Simulation summary

| Compound | Space group | Method | B0 [GPa] |
|---|---|---|---|
| As1 Cu1 Ga2 Te2 | I-4m2, #119 | GGA-PBEsol | 59 |
| Nb6 Pd1 Pt3 Ta6 | R3, #146 | MACE-MPA-0 (machine-learned potential) | 220 |
| Al2 Ta3 | P4/mbm, #127 | GGA-PBEsol | 185 |
| HfTa2Rh3Zn6 | Cmm2 | r²SCAN | 150 |
| Ga3 Mn1 | P4_2/mnm, #136 | GGA-PBEsol | 111 |
| ordered Ta3W0.5Mo0.5 | I4/mmm, #139 | GGA-PBEsol | 227 |
| ordered In0.125Ga0.125Al0.75P0.5As0.5 | Imm2, #44 | GFN1-xTB (tight binding) | 64 |
| Cu2 Li1 S3 Se1 Ta1 | Cm, #8 | SevenNet-0 (machine-learned potential) | 21 |
| ordered Sr0.5Ca0.5Au2Al | C2/m, #12 | PET-OMat-S (machine-learned potential) | 52 |
| Pb3SnTeSSe2 | C2/m | SevenNet-0 (machine-learned potential) | 40 |
| Cu4 Ni2 Pt1 | P-1, #2 | EAM (force field) | 167 |
| Nb3SiN | Cmcm | GGA-PBEsol | 243 |